Computed values

B2GP-PLYP-D3(BJ)//ωB97X-D3(BJ) predicts that the gas-phase reaction e + CdF$_{2}$ → CdF + F⁺ + 2e (remark: not checked against measurements) has a thermochemical threshold energy at 0 K of 21.74 eV.
B2GP-PLYP-D3(BJ)//ωB97X-D3(BJ) predicts that the gas-phase dissociative ionization e⁻ + Si(allyl)H3 → Si(allyl)H2 + H⁺ + 2 e⁻ (remark: not checked against measurements) has a thermochemical threshold energy at 0 K of 17.53 eV.
B2GP-PLYP-D3(BJ)//ωB97X-D3(BJ) gives the gas-phase dissociative ionization e⁻ + IO → O + I⁺ + 2 e⁻ (remark: not checked against measurements) a thermochemical threshold energy at 0 K of 12.30 eV.
B2GP-PLYP-D3(BJ)//ωB97X-D3(BJ) gives the gas-phase ion-pair dissociation e⁻ + SiHBrI$_{2}$ → SiHBrI⁺ + I⁻ + e⁻ (remark: not checked against measurements) a thermochemical threshold energy at 0 K of 7.53 eV.